| crystal | symmetry | system | functional | remark | magnetic moment per atom [μB per atom] | expt. |
|---|---|---|---|---|---|---|
| KLaRu$_{2}$O$_{6}$ | P4/mmm | +2.25% shear strain between [100] and [001] | DFT (PBE) | doubtful | 0.10 | - |
| TaCrN$_{2}$ | P3m1 | spins ferromagnetic | WC | - | 0.34 | - |
| γ′-NiFe$_{3}$N | - | - | rSCAN | - | 1.73 | saturation moment per atom 1.44 μB |
| EuNi$_{4}$Ge$_{2}$ | P4$_{2}$/mnm | - | PBE+U | - | 1.02 | - |
| antiperovskite Co$_{3}$ZnC | - | - | DFT (PBEsol) | - | 0.20 | - |
| Heusler Cu$_{2}$CoSn | - | - | TPSS | - | 0.34 | - |
| MnAlF$_{5}$ | Cmcm | - | r2SCAN meta-GGA | - | 0.00 | - |
| Ba$_{4}$CrW$_{2}$O$_{12}$ | R$\bar{3}$m | - | PBE+U | - | 0.10 | - |
| Ba$_{2}$FeTaO$_{6}$ | P4/mmm | - | DFT (PBE) | not the ground state | 0.41 | - |
| Ru$_{2}$PtNi | P4/mmm | on the lattice of Fe2PtNi | r2SCAN meta-GGA | - | 0.67 | - |
| TiBr$_{3}$ | - | 2D sheet | r2SCAN meta-GGA | - | 0.25 | - |
| SnGeRhVTe$_{6}$ | - | 2D sheet | DFT (PBE) | - | 0.20 | - |